* a-InGaZnO4 model prepared by cooling at 270 K/ps, O atom (bonded to 1 In, 1 Ga and 2 Zn; 3.49 Å from the defect) at interstitial H (charge -1; as a hydroxyl; nearest metals Ga at 2.5 Å, In at 2.7 Å, Zn at 3.0 Å, In at 3.4 Å and In at 3.5 Å): LAK on r2SCAN geometries (remark: such values missed their lab check; a learned potential made the glass; it may ionize in a larger cell; metals trap two of the electrons, and in HSE06 such forms are almost never as stable as charge +1; the sign means little, as η is near 1) ¹⁷O quadrupole coupling C_Q (eQV_zz/h) -3.25 MHz